| Formula | Space group | Theory | Extinction ratio of the wire grid at 248 nm [dB] | TM transmittance of the wire-grid polarizer at 248 nm [%] |
|---|---|---|---|---|
| LiCrTiO4 | P4322 | Meep, on r2SCAN+U with the gap of HSE06 | 3.1 | 89 |